Simulation summary

formula & system & method & remark & excess stress per surface in the direction of the 7.17 Å cell edge (positive values tensile) [N/m] & excess in-plane normal force per unit width per face perpendicular to the 7.17 Å cell edge (positive in tension) [N/m] & magnitude of the shear component of the excess stress per face along the 7.17 Å axis [N/m] \\
\hline
a free-standing (111) film of 8 cation layers cut from polar orthorhombic (Pca21) ZrO2 & polar axis c, with 4 × (O replaced by 2 F) on each face per 46 Å² cell & r2SCAN+rVV10 & not checked against measurements; includes the effect of the field from its faces' net charge & -0.57 & -0.81 & 0.34 \\